Relaxed structures from a DFT study of Al(N(CH3)2)Cl adsorbed on Al/Cu-terminated θ-CuAl2(101)

They can include metastable forms and reference structures, such as a clean host or a free molecule. Learned potentials proposed many of the starting structures, and made any amorphous part.

A slab (Al49C2ClCu24H6N), relaxed in rev-vdW-DF2 with the first 30 atoms held:
83
Lattice="12.0884 0 0 -3.0221 11.6434 0 0 0 22.5" pbc="T T F"
Al 3.979 2.763 6
Al 10.023 2.763 6
Al 0.957 6.644 6
Al 7.001 6.644 6
Al -2.065 10.525 6
Al 3.979 10.525 6
Cu 0 1.254 6.348
Cu 6.044 1.254 6.348
Cu 3.022 5.135 6.348
Cu 9.066 5.135 6.348
Cu 0 9.016 6.348
Cu 6.044 9.016 6.348
Al 0.957 3.626 6.696
Al 7.001 3.626 6.696
Al 3.979 7.507 6.696
Al 10.023 7.507 6.696
Al 0.957 11.388 6.696
Al 7.001 11.388 6.696
Al 2.065 1.235 7.896
Al 8.11 1.235 7.896
Al -0.957 5.116 7.896
Al 5.088 5.116 7.896
Al 2.065 8.997 7.896
Al 8.11 8.997 7.896
Cu 3.022 3.607 8.244
Cu 9.066 3.607 8.244
Cu 0 7.488 8.244
Cu 6.044 7.488 8.244
Cu 3.022 11.369 8.244
Cu 9.066 11.369 8.244
Al 5.067 2.081 8.584
Al 11.121 2.09 8.586
Al 2.05 5.948 8.595
Al 8.079 5.954 8.586
Al -0.989 9.845 8.594
Al 5.076 9.854 8.592
Al 7.017 3.557 9.723
Al 10.031 7.444 9.735
Al 3.956 7.461 9.723
Al 0.975 3.564 9.766
Al 0.964 11.332 9.753
Al 7.02 11.348 9.754
Cu 3.016 2.045 10.143
Cu 9.06 2.042 10.149
Cu 0.011 5.925 10.139
Cu 2.992 9.818 10.126
Cu 6.017 5.956 10.189
Cu 9.037 9.807 10.171
Al 7.008 8.287 10.431
Al 0.963 0.5 10.517
Al 6.998 0.515 10.498
Al 3.978 4.413 10.544
Al 10.084 4.356 10.508
Al 0.975 8.255 10.504
Al 8.127 5.845 11.569
Al -0.988 9.756 11.633
Al 5.006 9.776 11.623
Al 5.041 2.004 11.653
Al 11.105 2.004 11.655
Al 2.095 5.92 11.698
Cu 3.049 0.422 12.03
Cu 9.086 0.429 12.028
Cu 0.064 4.325 12.046
Cu 6.09 4.307 11.965
Cu 3.038 8.204 12.004
Cu 9.105 8.156 12.019
Al 1.694 2.531 12.338
Al 7.705 2.514 12.332
Al -1.239 6.458 12.331
Al 7.671 10.255 12.329
Al 5.071 6.897 12.372
Al 1.667 10.274 12.352
Al 7.7 7.988 13.917
N 5.914 7.199 14.177
H 6.561 5.167 14.39
H 5.079 9.149 14.501
C 5.967 5.915 14.939
C 5.112 8.165 14.991
H 4.949 5.515 15.08
H 4.076 7.805 15.102
H 6.427 6.077 15.927
Cl 8.562 7.981 15.881
H 5.565 8.278 15.989

A slab (Al49C2ClCu24H6N), relaxed in rev-vdW-DF2 with the first 30 atoms held:
83
Lattice="12.0884 0 0 -3.0221 11.6434 0 0 0 22.5" pbc="T T F"
Al 3.979 2.763 6
Al 10.023 2.763 6
Al 0.957 6.644 6
Al 7.001 6.644 6
Al -2.065 10.525 6
Al 3.979 10.525 6
Cu 0 1.254 6.348
Cu 6.044 1.254 6.348
Cu 3.022 5.135 6.348
Cu 9.066 5.135 6.348
Cu 0 9.016 6.348
Cu 6.044 9.016 6.348
Al 0.957 3.626 6.696
Al 7.001 3.626 6.696
Al 3.979 7.507 6.696
Al 10.023 7.507 6.696
Al 0.957 11.388 6.696
Al 7.001 11.388 6.696
Al 2.065 1.235 7.896
Al 8.11 1.235 7.896
Al -0.957 5.116 7.896
Al 5.088 5.116 7.896
Al 2.065 8.997 7.896
Al 8.11 8.997 7.896
Cu 3.022 3.607 8.244
Cu 9.066 3.607 8.244
Cu 0 7.488 8.244
Cu 6.044 7.488 8.244
Cu 3.022 11.369 8.244
Cu 9.066 11.369 8.244
Al 5.055 2.075 8.566
Al 11.118 2.083 8.591
Al 2.066 5.966 8.609
Al 8.072 5.956 8.587
Al -0.983 9.845 8.58
Al 5.081 9.857 8.576
Al 7.017 3.537 9.705
Al 10.029 7.443 9.745
Al 0.962 11.341 9.738
Al 0.97 3.557 9.765
Al 3.996 7.493 9.752
Al 7.024 11.325 9.764
Cu 9.058 2.027 10.14
Cu -0.017 5.923 10.144
Cu 2.998 9.817 10.123
Cu 9.057 9.798 10.139
Cu 3.001 2.028 10.152
Cu 6.013 5.936 10.188
Al 0.958 0.486 10.505
Al 7.013 0.472 10.515
Al 3.981 4.325 10.505
Al 10.058 4.345 10.497
Al 0.925 8.287 10.473
Al 7.008 8.264 10.496
Al 5.042 1.948 11.645
Al 8.092 5.846 11.579
Al 2 5.882 11.623
Al 5.036 9.769 11.641
Al 11.086 1.992 11.662
Al -1.03 9.758 11.665
Cu 6.093 4.223 11.936
Cu 3.025 0.414 12.041
Cu 9.102 0.415 12.035
Cu 0.028 4.305 12.04
Cu 2.969 8.214 11.982
Cu 9.08 8.17 12.021
Al 7.717 2.479 12.339
Al 4.636 6.321 12.277
Al -1.367 6.383 12.338
Al 1.627 10.269 12.329
Al 7.719 10.264 12.349
Al 1.647 2.497 12.35
Al 4.095 8.519 14.003
H 6.916 7.449 14.088
N 4.908 6.741 14.208
H 3.051 5.822 14.73
H 6.753 5.768 14.674
C 6.304 6.776 14.709
H 4.495 4.815 15.04
C 4.097 5.843 15.075
H 6.323 7.14 15.749
Cl 4.108 9.489 15.896
H 4.12 6.199 16.117

A slab (Al49C2ClCu24H6N), relaxed in rev-vdW-DF2 with the first 30 atoms held:
83
Lattice="12.0884 0 0 -3.0221 11.6434 0 0 0 22.5" pbc="T T F"
Al 3.979 2.763 6
Al 10.023 2.763 6
Al 0.957 6.644 6
Al 7.001 6.644 6
Al -2.065 10.525 6
Al 3.979 10.525 6
Cu 0 1.254 6.348
Cu 6.044 1.254 6.348
Cu 3.022 5.135 6.348
Cu 9.066 5.135 6.348
Cu 0 9.016 6.348
Cu 6.044 9.016 6.348
Al 0.957 3.626 6.696
Al 7.001 3.626 6.696
Al 3.979 7.507 6.696
Al 10.023 7.507 6.696
Al 0.957 11.388 6.696
Al 7.001 11.388 6.696
Al 2.065 1.235 7.896
Al 8.11 1.235 7.896
Al -0.957 5.116 7.896
Al 5.088 5.116 7.896
Al 2.065 8.997 7.896
Al 8.11 8.997 7.896
Cu 3.022 3.607 8.244
Cu 9.066 3.607 8.244
Cu 0 7.488 8.244
Cu 6.044 7.488 8.244
Cu 3.022 11.369 8.244
Cu 9.066 11.369 8.244
Al 5.067 2.076 8.598
Al 11.096 2.08 8.601
Al 2.038 5.956 8.592
Al 8.105 5.976 8.592
Al -0.954 9.841 8.612
Al 5.063 9.84 8.57
Al 7.001 3.598 9.729
Al 3.985 7.456 9.731
Al 7.015 11.317 9.719
Al 0.958 3.562 9.764
Al 10.05 7.441 9.774
Al 0.968 11.331 9.79
Cu 2.991 2.053 10.14
Cu -0.008 5.925 10.146
Cu 6.028 5.935 10.136
Cu 9.08 9.791 10.13
Cu 9.019 2.065 10.225
Cu 3.009 9.822 10.155
Al 7.013 0.524 10.445
Al 0.984 0.482 10.504
Al 3.951 4.43 10.487
Al 10.029 4.389 10.517
Al 7.055 8.225 10.517
Al 0.966 8.296 10.55
Al 5.005 2.041 11.604
Al 11.102 1.974 11.624
Al 5.064 9.719 11.613
Al 8.052 5.842 11.702
Al 2.003 5.905 11.678
Al -0.95 9.789 11.693
Cu 9.105 0.341 11.97
Cu 3.058 0.426 12.036
Cu 0.026 4.298 12.039
Cu 6.033 4.327 11.992
Cu 3.057 8.205 12.003
Cu 9.113 8.184 12.044
Al 4.693 6.423 12.346
Al 7.827 10.332 12.315
Al 1.66 2.496 12.367
Al 7.608 2.523 12.425
Al -1.343 6.391 12.35
Al 2.181 10.821 12.398
Al 4.388 11.565 13.814
N 7.524 1.848 14.295
H 9.651 1.818 14.497
H 5.417 2.041 14.582
C 8.767 2.178 15.047
C 6.356 2.308 15.089
H 8.855 3.27 15.183
H 6.378 3.404 15.217
Cl 4.829 10.5 15.634
H 8.753 1.694 16.036
H 6.369 1.831 16.083

A slab (Al49C2ClCu24H6N), relaxed in rev-vdW-DF2 with the first 30 atoms held:
83
Lattice="12.0884 0 0 -3.0221 11.6434 0 0 0 22.5" pbc="T T F"
Al 3.979 2.763 6
Al 10.023 2.763 6
Al 0.957 6.644 6
Al 7.001 6.644 6
Al -2.065 10.525 6
Al 3.979 10.525 6
Cu 0 1.254 6.348
Cu 6.044 1.254 6.348
Cu 3.022 5.135 6.348
Cu 9.066 5.135 6.348
Cu 0 9.016 6.348
Cu 6.044 9.016 6.348
Al 0.957 3.626 6.696
Al 7.001 3.626 6.696
Al 3.979 7.507 6.696
Al 10.023 7.507 6.696
Al 0.957 11.388 6.696
Al 7.001 11.388 6.696
Al 2.065 1.235 7.896
Al 8.11 1.235 7.896
Al -0.957 5.116 7.896
Al 5.088 5.116 7.896
Al 2.065 8.997 7.896
Al 8.11 8.997 7.896
Cu 3.022 3.607 8.244
Cu 9.066 3.607 8.244
Cu 0 7.488 8.244
Cu 6.044 7.488 8.244
Cu 3.022 11.369 8.244
Cu 9.066 11.369 8.244
Al 5.08 2.079 8.608
Al 11.113 2.088 8.585
Al 2.049 5.962 8.589
Al 8.094 5.966 8.587
Al -0.969 9.846 8.579
Al 5.074 9.842 8.581
Al 7.011 3.595 9.743
Al 7.031 11.322 9.735
Al 0.972 3.567 9.759
Al 3.984 7.447 9.752
Al 10.04 7.438 9.75
Al 0.966 11.323 9.755
Cu 3.018 2.04 10.144
Cu -0.011 5.913 10.14
Cu 6.016 5.923 10.128
Cu 3.008 9.807 10.146
Cu 9.07 9.79 10.14
Cu 9.03 2.05 10.16
Al 0.973 0.489 10.508
Al 7.002 0.503 10.535
Al 3.974 4.384 10.495
Al 10.024 4.373 10.509
Al 0.966 8.246 10.504
Al 7.024 8.211 10.485
Al 11.116 2.022 11.587
Al 5.038 9.698 11.608
Al -0.998 9.752 11.646
Al 5.05 2.024 11.668
Al 2.013 5.872 11.667
Al 8.044 5.853 11.656
Cu 9.124 0.348 11.96
Cu 3.05 0.427 12.031
Cu 6.036 4.326 12.003
Cu 3.031 8.178 12.033
Cu 9.094 8.154 12.024
Cu 0.02 4.305 12.052
Al -1.339 6.403 12.323
Al 4.682 6.4 12.341
Al 7.681 10.167 12.312
Al 1.653 10.267 12.335
Al 1.696 2.532 12.35
Al 7.727 2.606 12.364
Al 9.864 1.342 13.967
N 8.351 2.532 14.277
H 9.484 4.334 14.329
H 7.06 0.87 14.657
C 8.679 3.841 14.895
H 7.795 4.501 14.894
C 7.307 1.851 15.095
H 6.388 2.459 15.126
Cl 10.873 0.984 15.806
H 9.017 3.693 15.934
H 7.67 1.699 16.125

A slab (Al49C2ClCu24H6N), relaxed in rev-vdW-DF2 with the first 30 atoms held:
83
Lattice="12.0884 0 0 -3.0221 11.6434 0 0 0 22.5" pbc="T T F"
Al 3.979 2.763 6
Al 10.023 2.763 6
Al 0.957 6.644 6
Al 7.001 6.644 6
Al -2.065 10.525 6
Al 3.979 10.525 6
Cu 0 1.254 6.348
Cu 6.044 1.254 6.348
Cu 3.022 5.135 6.348
Cu 9.066 5.135 6.348
Cu 0 9.016 6.348
Cu 6.044 9.016 6.348
Al 0.957 3.626 6.696
Al 7.001 3.626 6.696
Al 3.979 7.507 6.696
Al 10.023 7.507 6.696
Al 0.957 11.388 6.696
Al 7.001 11.388 6.696
Al 2.065 1.235 7.896
Al 8.11 1.235 7.896
Al -0.957 5.116 7.896
Al 5.088 5.116 7.896
Al 2.065 8.997 7.896
Al 8.11 8.997 7.896
Cu 3.022 3.607 8.244
Cu 9.066 3.607 8.244
Cu 0 7.488 8.244
Cu 6.044 7.488 8.244
Cu 3.022 11.369 8.244
Cu 9.066 11.369 8.244
Al 5.059 2.078 8.578
Al 11.133 2.089 8.588
Al 2.04 5.945 8.605
Al 8.091 5.97 8.592
Al -0.981 9.843 8.584
Al 5.078 9.841 8.602
Al 7.021 3.565 9.724
Al 3.953 7.433 9.747
Al 0.955 11.339 9.746
Al 0.976 3.569 9.78
Al 10.046 7.451 9.766
Al 7.03 11.32 9.764
Cu 9.07 2.023 10.131
Cu 3.002 9.825 10.112
Cu 3.014 2.063 10.169
Cu 0.002 5.928 10.172
Cu 6.016 5.957 10.192
Cu 9.067 9.807 10.158
Al 7.053 8.311 10.445
Al 0.964 0.498 10.497
Al 7.01 0.502 10.497
Al 10.069 4.348 10.493
Al 4.001 4.409 10.499
Al 0.952 8.28 10.5
Al 8.103 5.865 11.572
Al 5.039 1.953 11.664
Al 11.085 1.992 11.665
Al 2.057 5.933 11.701
Al -1.002 9.762 11.673
Al 5.004 9.83 11.682
Cu 3.031 0.427 12.033
Cu 9.103 0.413 12.032
Cu 6.078 4.225 11.951
Cu 0.024 4.305 12.041
Cu 3.021 8.238 11.973
Cu 9.089 8.182 12.049
Al 7.756 2.511 12.32
Al 5.253 7.187 12.3
Al 1.664 10.307 12.33
Al 1.626 2.483 12.366
Al -1.358 6.388 12.363
Al 7.751 10.297 12.381
Al 4.138 4.831 13.317
N 5.036 6.451 14.116
H 6.917 5.449 14.256
H 3.247 7.551 14.491
C 6.256 6.073 14.877
Cl 3.304 3.758 14.995
C 4.166 7.251 15.017
H 6.808 6.975 15.187
H 4.69 8.163 15.347
H 5.979 5.496 15.775
H 3.895 6.652 15.901
